* an O vacancy near the interface of amorphous Al2O3 on β-Ga2O3(-201), 2.6 Å into the amorphous Al2O3 from interface 2, at a site bonded to 3 Al: r2SCAN (remark: one site in one model; a metastable level in HSE06; the same calculation in HSE06 missed its lab check) transition level above valence band of β-Ga2O3 (+1/0) 2.66 eV